{"formula": "rhombohedral LaAlO3", "sg": "R-3c", "case": "W on Al's site", "xc": "r2SCAN", "Bader charge of the W atom (defect charge +3) [e]": 3.13, "Bader charge of the W atom (defect charge +2) [e]": 2.78, "Bader charge of the W atom (defect charge +1) [e]": 2.41, "Bader charge of the W atom (defect charge 0) [e]": 2.05, "Bader charge of the W atom (defect charge -1) [e]": 1.72}
{"formula": "GaAl3P4", "sg": "P-43m", "case": "W on Ga's site, an ordered alloy", "xc": "r2SCAN", "remark": "this charge state isn't settled", "Bader charge of the W atom (defect charge 0) [e]": 1.02}
{"formula": "ordered Hf0.5Zr0.5O2", "sg": "Cmmm", "case": "W(Hf)", "xc": "r2SCAN", "Bader charge of the W atom (defect charge -3) [e]": 1.70}
{"formula": "MgAl2O4 spinel", "case": "W(i)", "xc": "r2SCAN", "Bader charge of the W atom (defect charge -2) [e]": -1.36}